Computed values

compound, symmetry, functional, remark, result
TiVPbC, P-3m1, DFT-r2SCAN, the magnetic order is undecided, maximum local magnetic moment 0.43 μ_B; μ0M 0.00 T; unsigned degree of spin polarisation at EF 0.00 %; energy of the lowest non-ferromagnetic order relative to the ferromagnetic state -2 meV per magnetic atom
Cu3Mo2O8(OH)2, P-1, r²SCAN+U, the magnetic order is undecided, maximum local magnetic moment 0.75 μ_B; μ0M 0.17 T; energy of the lowest non-ferromagnetic order relative to the ferromagnetic state 0.0 meV per magnetic atom
MgNi4O8, R-3m, r²SCAN+U, -, maximum local magnetic moment 1.71 μ_B; μ0M 0.00 T; energy of the lowest non-ferromagnetic order relative to the ferromagnetic state -4 meV per magnetic atom
alpha-VIr, Cmmm, DFT-r2SCAN, the magnetic order is undecided, maximum local magnetic moment 0.28 μ_B; μ0M 0.00 T; unsigned degree of spin polarisation at EF 0.00 %; energy of the lowest non-ferromagnetic order relative to the ferromagnetic state -1 meV per magnetic atom